Simulation summary

According to GGA-PBEsol, Mn(Mo) (14-fold site) in Nb4Mo3Rh (Pmmm) (site fraction 1/12) has a density of states within about 0.4 eV of the Fermi level of 0.681 states/eV per atom.
According to GGA-PBEsol, the (11-20) surface plane of TiAuAl (P-6m2) (8.7 Å slab) has a work function of 4.61 eV.
At the HSE level, the (100) surface plane of ordered Mg0.2Hg0.4Zn0.4Te (Imm2) (4.4 Å slab) shows a surface energy of 0.17 J/m².
According to LDA, a free-standing 2D crystal of nickel dichloride (P63mc) (2 ML) has a hole mass (harmonic mean over directions) of 0.804 m_e and a largest spin moment on one atom of 1.354 μB.